DFT results

Calculations on MgZnS2 (space group P-4m2) with r2SCAN yield an atomic volume of 21.1 A^3/atom.
With r2SCAN, we obtain for the Zr8Ru2N5(01-13) surface (space group P-3m1) a workfunction of 3.59 eV.